Calculations on the gas-phase dissociation SiMe2(OH)2 → SiMe(OH)2 + CH3 with ωB97M-V//ωB97X-D3(BJ) (remark: not checked against measurements) yield a bond dissociation energy at 0 K of 4.13 eV. With CCSD(T)//ωB97X-D3(BJ), we obtain for the gas-phase dissociation PhSH → Ph + SH (parent molecule: benzenethiol) (remark: not checked against measurements) a bond dissociation energy at 0 K of 3.71 eV. With CCSD(T)//ωB97X-D3(BJ), we obtain for the GeF2 + H channel of gas-phase GeHF2 dissociation (remark: not checked against measurements) a bond dissociation energy at 0 K of 1.00 eV. Calculations on the CH2FCH + F channel of gas-phase CH2FCHF dissociation (parent molecule: 1,2-difluoroethyl radical) with r²SCAN-D4//ωB97X-D3(BJ) (remark: not checked against measurements; a ground state's spin is unsure) yield a bond dissociation energy at 0 K of 5.15 eV. Calculations on the SeCl + Cl channel of gas-phase SeCl2 dissociation with ωB97M-V//ωB97X-D3(BJ) (remark: not checked against measurements) yield a bond dissociation energy at 0 K of 2.46 eV. Calculations on the gas-phase dissociation GeH2(NMe3) → GeH2 + NMe3 with CCSD(T)//ωB97X-D3(BJ) (remark: not checked against measurements) yield a bond dissociation energy at 0 K of 1.24 eV. Calculations on the gas-phase dissociation GaMe3(C2H4) → GaMe2(C2H4) + CH3 with ωB97M-V//ωB97X-D3(BJ) (remark: not checked against measurements) yield a bond dissociation energy at 0 K of 2.76 eV. Calculations on vapor-phase LaCl2(SH) splitting into neutral LaCl2 and SH fragments with ωB97M-V//ωB97X-D3(BJ) (remark: not checked against measurements) yield a bond dissociation energy at 0 K of 4.05 eV. Calculations on the gas-phase dissociation RuOCl2 → RuOCl + Cl with B2GP-PLYP-D3(BJ)//ωB97X-D3(BJ) (remark: not checked against measurements; a ground state's spin is unsure) yield a bond dissociation energy at 0 K of 3.75 eV. With B2GP-PLYP-D3(BJ)//ωB97X-D3(BJ), we obtain for the gas-phase dissociation HfBr4 → HfBr3 + Br (remark: not checked against measurements) a bond dissociation energy at 0 K of 4.63 eV. With CCSD(T)//ωB97X-D3(BJ), we obtain for the gas-phase dissociation ZrOI → ZrO + I (remark: not checked against measurements; some of this molecule's thresholds have a large triples correction; a ground state's spin is unsure) a bond dissociation energy at 0 K of 3.27 eV. With r²SCAN-D4//ωB97X-D3(BJ), we obtain for the gas-phase dissociation Ru(CO)(PH3) → Ru(PH3) + CO (remark: not checked against measurements; a ground state's spin is unsure; a species has a lower, rearranged form) a bond dissociation energy at 0 K of 2.67 eV.